La6MgRu2 (C2/m) | r2SCAN (remark: metallic, and in good metals electrons carry most of the heat) | bulk/shear modulus ratio 2.07 | P-wave velocity V_P 2.97 km/s | transverse acoustic velocity 1.61 km/s | Debye velocity 1.80 km/s | θ_D 173 K | minimum lattice thermal conductivity κ_min 0.36 W/mK